{"compound": "clean Ag(100) surface after uptake of 0.8 Cl atoms/nm²", "system": "surface unit cell of 1.33 nm²", "method": "r2SCAN+rVV10", "remark": "from a provisional projection", "mean ICOHP of the intact back bonds to Ag before the modification (surface Ag bonded to 1 Cl of the added atoms) [eV]": -0.65, "mean ICOHP of the intact back bonds to Ag after the modification (surface Ag bonded to 1 Cl of the added atoms) [eV]": -0.61}